HSE06+D3 gives Ca<sub>2</sub>In<sub>2</sub>SeS<sub>4</sub> (space group P-3m1) a calculated band gap of 1.2 eV.